GaB2Sb3 (P3m1) / PET-OMAD-S (machine-learned potential) / elastic stiffness c44: 32.51 GPa / Voigt-Reuss-Hill Poisson ratio ν_VRH: 0.282 / Vickers hardness predicted by an empirical model: 5.950 GPa / longitudinal wave velocity of the polycrystalline aggregate: 4.641 km/s / shear sound speed (polycrystalline): 2.555 km/s / θD from the mean sound velocity: 307.6 K